DFT results

Ba15CaCu16O24 (space group Cm) by r²SCAN => V/N 20.8 Å^3/atom
ordered Cd0.6Zn0.4Se0.8S0.2 (space group Imm2, orthorhombic) by r2SCAN+rVV10 => V/N 25.2 Å^3/atom
YBi12O20 (space group I23, cubic) by r²SCAN => V/N 16.1 Å^3/atom
Cu3Ag4 (space group I4/mmm, tetragonal) by r2SCAN+rVV10 => V/N 14.5 Å^3/atom
Ca3MgS4 (space group P4/mmm) by r2SCAN+rVV10 => V/N 21.6 Å^3/atom
TiNiAs2 (space group P-3m1, trigonal) by r²SCAN => V/N 15.5 Å^3/atom
stannite copper cadmium germanium selenide (space group I-42m, tetragonal) by r²SCAN => V/N 23.1 Å^3/atom
Pb15MgO16 (space group Cm, monoclinic) by HSE06+D3 => V/N 18.4 Å^3/atom